Calculated properties

Within r2SCAN+U and HSE06, MnHfAs2O8 (I-4m2) is found to have a frequency of the highest polar LO mode of 941 cm-1.
HfSrTeO6 (P-31c) was studied in r2SCAN meta-GGA, where its high-frequency dielectric constant equals 3.34, its lattice contribution to the static dielectric constant equals 7.02, its refractive index equals 1.83, its n_max − n_min equals 0.211, its R (below Eg) equals 0.086 and its high-frequency polarizability α∞ equals 13.9 Å³ per formula unit.